Computed values

| compound | theory | remark | 0 K thermochemical threshold energy [eV] |
|---|---|---|---|
| reaction TiF(OH)(g) + e⁻ → TiF⁺(g) + OH(g) + 2e⁻ | r2SCAN-D4//ωB97X-D3(BJ) | not checked against measurements | 12.31 |
| the gas-phase dissociative electron attachment e⁻ + MoOF3 → MoOF2 + F⁻ | B2GP-PLYP-D3(BJ)//ωB97X-D3(BJ) | not checked against measurements | 1.32 |